Computed values

* Fe₃Cu₄Ga (P4/mmm): GGA-PBEsol DOS near E_F (about ±0.2 eV) 0.652 states/eV per atom, degree of spin polarisation around E_F -53.62 %, modulus of rigidity (Hill average) 67.46 GPa, Young's modulus (Voigt–Reuss–Hill average) 178.7 GPa, elastic stiffness coefficient c11 212.1 GPa, elastic stiffness coefficient c12 149.3 GPa